1. wurtzite GaN co-doped with Ca (16.7% of cation sites) and Zr (16.7% of cation sites), film orientation (0001), biaxial strain +2%, one Ga32Ca8Zr8N48 SQS, switching path: uniform, via layered hexagonal: HSE06 on r2SCAN+rVV10 geometries calculated Eg (at the transition state) 2.30 eV
2. short-circuited Ru(0001)/wurtzite AlN(0001)/Ru(0001) capacitor, 8 cation planes thick, hcp Ru strained to fit the film, abrupt single-domain model, with 1/3 N added for each outermost cation at its top interface, polarized toward the top interface: LDA on r2SCAN+rVV10 geometries (remark: not checked against measurements; sensitive to the k-mesh in the reference capacitor) top-interface n-type SBH change from its stoichiometric value -0.19 eV